[r2SCAN+rVV10] rutile TiO2 with 2 La for Ti and 1 O vacancy in 8 formula units, lowest arrangement found, (110) film clamped to the lattice of SnO2, space group P1 (remark: not checked against measurements; the rutile cell is probably only metastable; the rutile cell is partly reconstructed; for one orientation of the dopants; the film keeps a shear from its dopants' order): strain imposed on the film's plane through the basal lattice constant (positive if tensile) = -4.84 %, strain imposed on the film's plane through lattice constant c (positive if tensile) = 3.64 %
[PBEsol] rutile TiO2 with 2 Ti replaced by Ga and 1 oxygen vacancy in a supercell of 8 formula units, lowest-energy configuration found, (101) film coherently strained to RuO2, space group P1 (remark: not checked against measurements; for one orientation of the dopants; the film keeps a shear from its dopants' order): strain imposed on the film's plane through the basal lattice constant (positive if tensile) = -2.78 %, strain imposed on the film's plane through lattice constant c (positive if tensile) = 4.24 %